Calculated properties

Calculations on Ga4NP2Sb (space group Pm) with DFT-PBEsol yield a near-Fermi-level density of states (DOS, window half-width ≈ 0.2 eV) of 0.167 states/eV per atom. With WC, we obtain for MnFe2Al3 (space group Cmmm) (under an applied pressure of 2 GPa) a near-Fermi-level density of states (DOS, window half-width ≈ 0.2 eV) of 0.916 states/eV per atom, a spin polarization around the Fermi energy of -69.14 % and a maximum site-projected spin moment of 2.091 Bohr magnetons. Calculations on FeCoPt (space group P6_3/mmc) with PBEsol+SOC yield a near-Fermi-level density of states (DOS, window half-width ≈ 0.2 eV) of 0.543 states/eV per atom, a maximum site-projected spin moment of 2.763 Bohr magnetons and a maximum absolute site-resolved orbital moment m_orb of 0.094 Bohr magnetons. Calculations on BaLaFeNbO6 (space group I-4) with DFT (r2SCAN) yield a near-Fermi-level density of states (DOS, window half-width ≈ 0.2 eV) of 0.330 states/eV per atom, a spin polarization around the Fermi energy of -100 % and a maximum site-projected spin moment of 3.754 Bohr magnetons.